r2SCAN gives an orthorhombic LaFeO<sub>3</sub>(100) slab a surface energy per unit area of 1.1 J m-2.
r2SCAN gives the (10-12) surface of BaSb2O6 (P-31m) a surface energy per unit area of 0.9 J m-2.
r2SCAN gives a Ba<sub>3</sub>Sn<sub>2</sub>(201) slab (P4/mbm) a surface energy per unit area of 0.5 J m-2.
r2SCAN gives the (021) surface of InGa7N8 (Cm) a surface energy per unit area of 1.7 J m-2.
r2SCAN predicts that a MgNb<sub>4</sub>O<sub>10</sub>(201) slab (P1) has a surface energy per unit area of 1.1 J m-2.
r²SCAN+rVV10 predicts that a Mg<sub>3</sub>Hg<sub>12</sub>FeS<sub>16</sub>(100) slab (I-43m) has a surface energy per unit area of 0.5 J m-2.
r²SCAN+rVV10 gives a Ga<sub>8</sub>AsP<sub>7</sub>Se<sub>32</sub>(103) slab (I222) a surface energy per unit area of 0.3 J m-2.
r2SCAN gives a Li<sub>2</sub>(BF<sub>4</sub>)F(11-1) slab (C2/c) a surface energy per unit area of 0.2 J m-2.
r2SCAN gives the (110) surface of tetragonal Fe3B (I-4) a surface energy per unit area of 2.3 J m-2.
r²SCAN+rVV10 predicts that a Mn<sub>3</sub>FeS<sub>6</sub>(11-20) slab (R-3) has a surface energy per unit area of 0.7 J m-2.
r²SCAN+rVV10 predicts that a TiV<sub>2</sub>O<sub>4</sub>(310) slab (Fd-3m) has a surface energy per unit area of 1.9 J m-2.
r2SCAN predicts that a Ni<sub>3</sub>RhGa<sub>4</sub>(11-23) slab (R3) (treated as non-magnetic) has a surface energy per unit area of 1.6 J m-2.
r2SCAN gives a Zr<sub>5</sub>Pb<sub>3</sub>B(0001) slab (P6<sub>3</sub>/mcm) a surface energy per unit area of 1.5 J m-2.
r2SCAN predicts that an AuAl<sub>31</sub>(221) slab (Pm-3m) has a surface energy per unit area of 1.0 J m-2.
r2SCAN gives a CuGa<sub>5</sub>O<sub>8</sub>(111) slab (F-43m) a surface energy per unit area of 1.0 J m-2.
r2SCAN gives the (010) surface of Hf2TiN (Immm) a surface energy per unit area of 2.0 J m-2.
r²SCAN+rVV10 predicts that the (001) surface of Nb2Se (C2/m) has a surface energy per unit area of 0.9 J m-2.
r2SCAN gives the (10-10) surface of PrNiZn (P-62m) (no spin) a surface energy per unit area of 1.2 J m-2.
r2SCAN gives a ScHf<sub>3</sub>N<sub>4</sub>(100) slab (Pm-3m) a surface energy per unit area of 1.6 J m-2.
r2SCAN gives a Ga<sub>2</sub>Al<sub>4</sub>O<sub>9</sub>(11-23) slab (P-3c1) a surface energy per unit area of 1.9 J m-2.
r²SCAN+rVV10 predicts that an Ag<sub>16</sub>Zn<sub>8</sub>FeSn<sub>7</sub>Te<sub>8</sub>S<sub>24</sub>(001) slab (Cm) has a surface energy per unit area of 0.5 J m-2.
r2SCAN predicts that a D019 MoRh<sub>3</sub>(0001) slab has a surface energy per unit area of 2.5 J m-2.
r2SCAN predicts that the (-211) surface of Pd2Cu13 (P-1) has a surface energy per unit area of 1.5 J m-2.
r2SCAN predicts that a TlCu<sub>3</sub>S<sub>3</sub>(111) slab (Pm-3n) has a surface energy per unit area of 0.3 J m-2.
r²SCAN+rVV10 predicts that a Hg<sub>2</sub>Ge<sub>2</sub>As<sub>3</sub>P(100) slab (C2) has a surface energy per unit area of 0.7 J m-2.
RPBE predicts that the (111) surface of Co2FeAl (Fm-3m) has a surface energy per unit area of 2.5 J m-2.
r2SCAN predicts that a SrAl<sub>12</sub>(210) slab (I4/mmm) has a surface energy per unit area of 0.9 J m-2.
r2SCAN predicts that a Ti<sub>2</sub>PtAl<sub>3</sub>(001) slab (Cmmm) has a surface energy per unit area of 2.0 J m-2.
r2SCAN predicts that a PuNi3-type NdIr<sub>3</sub>(01-12) slab has a surface energy per unit area of 2.0 J m-2.
r2SCAN gives a La<sub>4</sub>SiO<sub>2</sub>(107) slab (I4/mmm) a surface energy per unit area of 0.7 J m-2.
r2SCAN predicts that a Ti<sub>3</sub>InB(310) slab (Pm-3m) has a surface energy per unit area of 2.3 J m-2.
r2SCAN predicts that an anti-Th3P4-type La<sub>4</sub>Sb<sub>3</sub>(411) slab has a surface energy per unit area of 0.9 J m-2.